Simulation summary

Q: What does HSE06 with spin–orbit coupling give for In0.625Ga0.375As/In0.5625Al0.4375As on In0.5Ga0.5As(110)?
A: The barrier height for electrons going from the first layer to the second layer is 0.483 eV, the barrier height for holes going from the first layer to the second layer is 0.265 eV, the calculated band gap of the first layer is 0.563 eV and the calculated band gap of the second layer is 1.311 eV.

Q: What does HSE06 with spin–orbit coupling give for the InxAl1−xSb (x = 0.25)/gallium antimonide heterojunction grown on Al0.75Ga0.25Sb(001)?
A: The barrier height for electrons going from the first layer to the second layer is -0.535 eV, the barrier height for holes going from the first layer to the second layer is -0.290 eV, the calculated band gap of the first layer is 1.328 eV and the calculated band gap of the second layer is 0.503 eV.

Q: What does HSE06 with spin–orbit coupling give for the indium phosphide/InxAl1−xAs (x = 0.75) heterojunction grown on InP0.9375Sb0.0625(001)?
A: The barrier height for electrons going from the first layer to the second layer is -0.127 eV, the barrier height for holes going from the first layer to the second layer is -0.321 eV, the calculated band gap of the first layer is 1.316 eV and the calculated band gap of the second layer is 0.867 eV.

Q: What does HSE06 with spin–orbit coupling give for the Zn0.875Mg0.125Se0.625Te0.375/ZnS1−xTex (x = 0.6875) heterojunction grown on InP(001)?
A: The barrier height for electrons going from the first layer to the second layer is 0.093 eV, the barrier height for holes going from the first layer to the second layer is -0.286 eV, the calculated band gap of the first layer is 1.945 eV and the calculated band gap of the second layer is 1.752 eV.

Task: estimate the HSE06 with spin–orbit coupling result for the AlxGa1−xN (x = 0.75)/AlxGa1−xN (x = 0.5625) heterojunction grown on AlN(0001).
Answer: barrier height for electrons going from the first layer to the second layer -0.271 eV, calculated band gap of the first layer 5.042 eV and calculated band gap of the second layer 4.539 eV

Task: estimate the a dielectric-dependent hybrid with spin–orbit coupling result for β-Al0.25Ga1.75O3/β-Al0.75In0.5Ga0.75O3 on β-Ga2O3(010).
Answer: barrier height for electrons going from the first layer to the second layer -0.264 eV, calculated band gap of the first layer 5.240 eV and calculated band gap of the second layer 4.960 eV

Task: estimate the HSE06 with spin–orbit coupling result for Zn0.25Cd0.3125Mg0.4375S/ZnS0.625Se0.375 on GaAs(001).
Answer: barrier height for electrons going from the first layer to the second layer 0.167 eV, barrier height for holes going from the first layer to the second layer -0.784 eV, calculated band gap of the first layer 3.261 eV and calculated band gap of the second layer 2.644 eV

Task: estimate the HSE06 with spin–orbit coupling result for the InxAl1−xAs (x = 0.75)/indium arsenide heterojunction grown on GaAs0.375Sb0.625(110).
Answer: barrier height for electrons going from the first layer to the second layer -0.292 eV, barrier height for holes going from the first layer to the second layer -0.212 eV, calculated band gap of the first layer 0.877 eV and calculated band gap of the second layer 0.373 eV

Task: estimate the HSE06 with spin–orbit coupling result for the AlxGa1−xP (x = 0.6875)/GaAs1−xPx (x = 0.8125) heterojunction grown on GaAs0.1875P0.8125(001).
Answer: barrier height for electrons going from the first layer to the second layer 0.446 eV, barrier height for holes going from the first layer to the second layer -0.523 eV, calculated band gap of the first layer 2.198 eV and calculated band gap of the second layer 2.120 eV

Task: estimate the HSE06 with spin–orbit coupling result for the aluminum phosphide/Al0.875Ga0.125As0.3125P0.6875 heterojunction grown on Al0.6875Ga0.3125P(001).
Answer: barrier height for electrons going from the first layer to the second layer 0.110 eV, barrier height for holes going from the first layer to the second layer -0.368 eV, calculated band gap of the first layer 2.237 eV and calculated band gap of the second layer 1.979 eV

Task: estimate the a dielectric-dependent hybrid with spin–orbit coupling result for the lead hafnate/CaHfxTi1−xO3 (x = 0.75) heterojunction grown on NdScO3(001) (remark: this method failed a lab check: barrier for electrons).
Answer: barrier height for electrons going from the first layer to the second layer 0.897 eV

Task: estimate the HSE06 with spin–orbit coupling result for Cd0.5625Mg0.4375Se0.6875Te0.3125/AlSb on AlSb(110) (remark: this method failed a lab check: barrier for electrons).
Answer: barrier height for electrons going from the first layer to the second layer 0.896 eV

Task: estimate the HSE06 with spin–orbit coupling result for the Si1−xGex (x = 0.5)/Si1−xGex (x = 0.71875) heterojunction grown on Si0.5Ge0.5(001).
Answer: barrier height for electrons going from the first layer to the second layer 0.133 eV, barrier height for holes going from the first layer to the second layer -0.231 eV, calculated band gap of the first layer 0.968 eV and calculated band gap of the second layer 0.870 eV

Q: What does HSE06 with spin–orbit coupling give for the In0.3125Ga0.6875As0.4375Sb0.5625/indium arsenide heterojunction grown on GaSb(001)?
A: The barrier height for electrons going from the first layer to the second layer is -0.404 eV, the barrier height for holes going from the first layer to the second layer is 0.408 eV, the calculated band gap of the first layer is 0.259 eV and the calculated band gap of the second layer is 0.263 eV.

Q: What does a dielectric-dependent hybrid with spin–orbit coupling give for the KxNa1−xNbO3 (x = 0.5)/potassium tantalate heterojunction grown on KTaO3(001) (remark: this method failed a lab check: barrier for electrons)?
A: The barrier height for electrons going from the first layer to the second layer is 0.577 eV.

Q: What does HSE06 with spin–orbit coupling give for the CdS1−xTex (x = 0.5)/gallium antimonide heterojunction grown on AlSb(110) (remark: this method failed a lab check: barrier for electrons)?
A: The barrier height for electrons going from the first layer to the second layer is 0.255 eV.

Q: What does HSE06 with spin–orbit coupling give for Si0.09375Ge0.90625/Si0.25Ge0.75 on Ge(001)?
A: The barrier height for electrons going from the first layer to the second layer is -0.080 eV, the barrier height for holes going from the first layer to the second layer is 0.091 eV, the calculated band gap of the first layer is 0.776 eV and the calculated band gap of the second layer is 0.788 eV.

Q: What does HSE06 with spin–orbit coupling give for Si/Ge on Ge(001)?
A: The barrier height for electrons going from the first layer to the second layer is 0.769 eV, the barrier height for holes going from the first layer to the second layer is -0.522 eV, the calculated band gap of the first layer is 0.469 eV and the calculated band gap of the second layer is 0.716 eV.
In experiments on the interface of Si with Ge, the conduction band offset is 0.24 eV (in size, 298 K, n-Ge on p-Si heterojunction, capacitance-voltage) and the valence band offset is 0.81 eV (Ge's edge is the higher, (001) face, pseudomorphic, Ge strained to cubic Si, in situ XPS).

Q: What does a dielectric-dependent hybrid with spin–orbit coupling give for β-AlGaO3/β-Ga2O3 on β-AlGaO3(−201)?
A: The barrier height for electrons going from the first layer to the second layer is -0.870 eV, the calculated band gap of the first layer is 6.335 eV and the calculated band gap of the second layer is 5.244 eV.

Q: What does HSE06 with spin–orbit coupling give for the Al0.4375Ga0.5625As0.0625Sb0.9375/aluminum antimonide heterojunction grown on GaSb(110)?
A: The barrier height for electrons going from the first layer to the second layer is 0.132 eV, the barrier height for holes going from the first layer to the second layer is 0.196 eV, the calculated band gap of the first layer is 1.105 eV and the calculated band gap of the second layer is 1.433 eV.

Task: estimate the HSE06 with spin–orbit coupling result for the InAs1−xSbx (x = 0.375)/indium arsenide heterojunction grown on GaSb(001) (remark: a layer has next to no gap).
Answer: barrier height for electrons going from the first layer to the second layer -0.164 eV, barrier height for holes going from the first layer to the second layer 0.405 eV, calculated band gap of the first layer 0.022 eV and calculated band gap of the second layer 0.263 eV

Q: What does HSE06 with spin–orbit coupling give for the GaAs1−xSbx (x = 0.6875)/gallium antimonide heterojunction grown on GaSb(001)?
A: The barrier height for electrons going from the first layer to the second layer is 0.321 eV, the barrier height for holes going from the first layer to the second layer is -0.032 eV, the calculated band gap of the first layer is 0.300 eV and the calculated band gap of the second layer is 0.589 eV.

Task: estimate the HSE06 with spin–orbit coupling result for the Al0.5625Ga0.4375As0.0625Sb0.9375/In0.0625Al0.875Ga0.0625As0.1875Sb0.8125 heterojunction grown on GaSb(110).
Answer: barrier height for electrons going from the first layer to the second layer 0.002 eV, barrier height for holes going from the first layer to the second layer 0.195 eV, calculated band gap of the first layer 1.265 eV and calculated band gap of the second layer 1.462 eV

Q: What does HSE06 with spin–orbit coupling give for Hg0.5Mg0.5Te/Hg0.0625Cd0.9375Te on CdTe(001)?
A: The barrier height for electrons going from the first layer to the second layer is 0.053 eV, the barrier height for holes going from the first layer to the second layer is -0.083 eV, the calculated band gap of the first layer is 1.164 eV and the calculated band gap of the second layer is 1.134 eV.

Q: What does HSE06 with spin–orbit coupling give for the AlxGa1−xSb (x = 0.625)/InAs1−xPx (x = 0.3125) heterojunction grown on GaSb(001)?
A: The barrier height for electrons going from the first layer to the second layer is -1.250 eV, the barrier height for holes going from the first layer to the second layer is 0.420 eV, the calculated band gap of the first layer is 1.302 eV and the calculated band gap of the second layer is 0.472 eV.

Q: What does HSE06 with spin–orbit coupling give for AlAs0.9375P0.0625/GaAs on GaAs(001)?
A: The barrier height for electrons going from the first layer to the second layer is -0.067 eV, the barrier height for holes going from the first layer to the second layer is -0.615 eV, the calculated band gap of the first layer is 1.987 eV and the calculated band gap of the second layer is 1.304 eV.

Task: estimate the HSE06 with spin–orbit coupling result for the In0.875Ga0.125As0.8125Sb0.1875/AlxGa1−xSb (x = 0.625) heterojunction grown on Al0.625Ga0.375Sb(001).
Answer: barrier height for electrons going from the first layer to the second layer 1.340 eV, barrier height for holes going from the first layer to the second layer -0.139 eV, calculated band gap of the first layer 0.109 eV and calculated band gap of the second layer 1.310 eV

Q: What does HSE06 with spin–orbit coupling give for the Zn0.875Cd0.125Se0.6875Te0.3125/Hg0.6875Zn0.3125S0.875Te0.125 heterojunction grown on InP(110)?
A: The barrier height for electrons going from the first layer to the second layer is -1.102 eV, the barrier height for holes going from the first layer to the second layer is 0.129 eV, the calculated band gap of the first layer is 1.670 eV and the calculated band gap of the second layer is 0.698 eV.

Task: estimate the HSE06 with spin–orbit coupling result for the ZnxCd1−xSe (x = 0.875)/HgxMg1−xS (x = 0.5) heterojunction grown on MgS0.6875Se0.3125(110).
Answer: barrier height for electrons going from the first layer to the second layer -0.595 eV, barrier height for holes going from the first layer to the second layer 0.544 eV, calculated band gap of the first layer 2.090 eV and calculated band gap of the second layer 2.039 eV

Task: estimate the HSE06 with spin–orbit coupling result for the In0.25Al0.5625Ga0.1875As/aluminum arsenide heterojunction grown on GaAs(001).
Answer: barrier height for electrons going from the first layer to the second layer -0.165 eV, barrier height for holes going from the first layer to the second layer 0.358 eV, calculated band gap of the first layer 1.779 eV and calculated band gap of the second layer 1.971 eV

Task: estimate the HSE06 with spin–orbit coupling result for the In0.5Ga0.5As0.5Sb0.5/gallium antimonide heterojunction grown on GaSb(001).
Answer: barrier height for electrons going from the first layer to the second layer 0.488 eV, barrier height for holes going from the first layer to the second layer -0.235 eV, calculated band gap of the first layer 0.335 eV and calculated band gap of the second layer 0.589 eV

Q: What does HSE06 with spin–orbit coupling give for the InxAl1−xN (x = 0.3125)/InxAl1−xN (x = 0.125) heterojunction grown on GaN(0001)?
A: The barrier height for electrons going from the first layer to the second layer is 0.887 eV, the calculated band gap of the first layer is 2.908 eV and the calculated band gap of the second layer is 4.338 eV.